crystal, space group, theory, incompressibility [GPa]
Ti3CS3, P21/m, r2SCAN, 89